Simulation summary

ScTi$_{3}$N$_{4}$ in R$\bar{3}$m, (01$\bar{1}$8) facet | RPBE | adsorption energy of intact N$_{2}$ (RPBE) -0.08 eV